Compound  Space group  System  Functional  Calculated direct gap Eg,dir [eV]
AlBN₂  #156  -  PBEsol  4.994
ordered WS₁.₂₅Se₀.₇₅  #6  +1% isotropic strain within the (001) plane  PBE  1.067